DFT results

## Li2CaZrO4 [P-3m1]
PBE+D3(BJ) results
hole effective mass m_h* harmonically averaged over directions: 1.484 m_e

## Pb5SSe2Te2 [R3m]
LAK results
hole effective mass m_h* harmonically averaged over directions: 0.138 m_e